Crystal  Symmetry  System  Method  Remark  Result  experiment
hexagonal Pb₂La  P6/mmm, hexagonal  -  PET-OMat-S (machine-learned potential)  without LO-TO splitting  highest phonon wavenumber at q = 0 (without LO–TO splitting) 86 cm^-1  -
cubic SnAgNi₂  Fm3̄m, cubic  -  optB88-vdW  -  electronic DOS g(E_F) 0.592 states/eV per atom; mean Fermi speed 5.977 10⁵ m/s  -
tetragonal Nb₂ZrHf₂N₅  I4mm, tetragonal  -  PBE  -  formation energy per atom -1.47 eV/atom  -
K2NaCl3  P-3m1  -2.4% biaxial strain in the (0001) plane  PBE  -  length of lattice vector a 4.225 angstrom; c 10.93 angstrom; mass per unit volume 2.040 g/cm3; average distance from each atom to its closest neighbor 3.011 angstrom; minimum first-shell distance around K 3.118 angstrom; longest K bond length in the first coordination shell 3.121 angstrom  -
orthorhombic In₂ZnSe₄  Aem2, orthorhombic  +2.4% (001) biaxial strain  HSE06@PBE  -  calculated band gap E_g 1.69 eV  unstrained In2ZnSe4 (phase not stated): band gap = 1.82 eV (one of three discrepant reported values)
austenite (Fe)  -  -  PET-OMat-S (machine-learned potential)  not the ground state  K_0 105 GPa  bulk modulus = 127 GPa (fcc, zero-pressure term of linear pressure fit, synchrotron X-ray diffraction)
tetragonal PbSnTl₂I₆  P4/m, tetragonal  -  GW (G₀W₀@PBE)  -  calculated band gap E_g 1.63 eV  -
GaTe  -  two-dimensional (2D) nanosheet, with the lattice vectors of GaSe  HSE06@PBE  -  calculated band gap E_g 1.32 eV  -